First-principles data

monoclinic ScBiSe3 in P2_1/m by r2SCAN+rVV10 -> ΔEf -1.16 eV atom⁻¹
monoclinic ScSi2O6 in P2/c by r2SCAN -> magnetization M 0.00 μB per atom